First-principles data

Task: estimate the transition-state theory on r2SCAN+rVV10 (no better than guessing on published processes) result for the initial uptake of bis(cyclopentadienyl)dimethylhafnium after the inhibitor acetylacetone (enol) (100 Pa; a layer with a one-molecule gap in each cell wherever it stays) on clean W(110) vs. amorphous SiO$_2$ with 4.1 OH/nm² (partial pressure of the precursor: 10 Pa) (remark: this method missed its lab check on sticking probabilities; first steps on ideal surfaces, not a film's selectivity; one patch of a glass that a learned potential made; the slab has a lower form; this approach missed its lab check on selectivity; uptake on W(110) is rough).
Answer: log10(R_W(110)/R_SiO$_2$) for uptake at 150 °C 0.0